Simulation summary

r2SCAN+rVV10 gives monoclinic LiCr(CN2)2 (C2/c, #15) a volume per atom of 10.0 Å3/atom.